Simulation summary

1. Ba1 Cr2 Se2 (I4/mmm): r2SCAN meta-GGA net spin moment 0.00 μ_B/atom
2. Al2 Se4 Sr1 (I422): HSEsol net spin moment 0.00 μ_B/atom